Simulation summary

amorphous InGaZnO4, O atom (bonded to 1 In, 1 Ga and 1 Zn; 3.11 Å from the defect) at interstitial H (charge -1; as H on metal; nearest metals In at 1.8 Å, In at 1.9 Å, Ga at 3.1 Å, Ga at 3.2 Å and Zn at 3.4 Å)
functional: LAK on r²SCAN geometries
remark: such values missed their lab check; a learned potential made the glass; usually not the lowest form at this charge; includes a lasting rearrangement of the glass
quadrupole coupling C_Q of ¹⁷O: 4.75 MHz